First-principles data

KSrLaF$_6$ [I4mm], temperature: 300 by Boltzmann equation in PET-MAD, on a structure that the potential relaxed and DFT didn't -> average lattice thermal conductivity at 300 K from the Boltzmann transport equation with a machine-learned potential 2.59 W/(m·K), lattice thermal conductivity along the most conductive direction at 300 K from the Boltzmann transport equation with a machine-learned potential 3.29 W/(m·K), lowest principal lattice thermal conductivity (LTC) at 300 K from a phonon BTE calculation with a machine learning potential (MLP) 1.20 W/(m·K), ratio of κ$_L$ along the most conductive direction to that along the least conductive at 300 K (Boltzmann transport, ML interatomic potential) 2.75, MLIP-BTE average κ$_{lat}$ at 300 K with no isotope scattering 2.59 W/(m·K), average phonon linewidth-to-frequency ratio at 300 K from the Boltzmann transport equation with a machine-learned interatomic potential 4.6 %
La$_2$PtGeI$_2$ [P3m1], temperature: 300 by Boltzmann equation in PET-MAD, on a structure that the potential relaxed and DFT didn't -> average lattice thermal conductivity at 300 K from the Boltzmann transport equation with a machine-learned potential 2.21 W/(m·K), lattice thermal conductivity along the most conductive direction at 300 K from the Boltzmann transport equation with a machine-learned potential 3.23 W/(m·K), lowest principal lattice thermal conductivity (LTC) at 300 K from a phonon BTE calculation with a machine learning potential (MLP) 0.17 W/(m·K), ratio of κ$_L$ along the most conductive direction to that along the least conductive at 300 K (Boltzmann transport, ML interatomic potential) 18.70, MLIP-BTE average κ$_{lat}$ at 300 K with no isotope scattering 2.21 W/(m·K), average phonon linewidth-to-frequency ratio at 300 K from the Boltzmann transport equation with a machine-learned interatomic potential 1.8 %